PBEsol run on Cu1 Ni5 in P4/mmm, #123, in the unit cell of Ni5Ag finished: softest optical mode frequency at q = 0 (negative if unstable) = 97.72 1/cm
r²SCAN run on ilmenite-type MgGeO3 in R-3, +0.5% uniaxial strain along [0001] finished: softest optical mode frequency at q = 0 (negative if unstable) = 206.4 1/cm, orientation-averaged phonon thermal conductivity at 300 K = 16.87 W m⁻¹ K⁻¹, basal-plane (⊥ c) lattice thermal conductivity at T = 300 K = 18.18 W m⁻¹ K⁻¹, lattice thermal conductivity κ_L along c at 300 K = 14.24 W m⁻¹ K⁻¹, κ_l,avg (300 K, no isotope scattering) = 17.34 W m⁻¹ K⁻¹
PET-OMat-S (machine-learned potential) run on Cu1 Ni1 Sb1 in P4/nmm, #129 finished: softest optical mode frequency at q = 0 (negative if unstable) = 91.25 1/cm
PBEsol run on As1 P1 Rh3 in I2_12_12_1, #24, +2.4% biaxial (100) strain at constant perpendicular cell length finished: softest optical mode frequency at q = 0 (negative if unstable) = -71.46 1/cm
PET-MAD-S 1.6 (machine-learned potential) run on N2 Te1 Zr2 in P6_3/mmc, #194, ε_biax = -2% in the (0001) plane finished: softest optical mode frequency at q = 0 (negative if unstable) = 63.13 1/cm
PET-OMat-S (machine-learned potential) run on Lu1 Ni4 Sn1 in Cmmm, #65 finished: softest optical mode frequency at q = 0 (negative if unstable) = 64.87 1/cm
LDA run on Cs2HgIBr3 in Immm finished: softest optical mode frequency at q = 0 (negative if unstable) = 10.11 1/cm
HSE06 run on Cu2 In1 in Cmcm, #63, at 8 gigapascals finished: softest optical mode frequency at q = 0 (negative if unstable) = 43.46 1/cm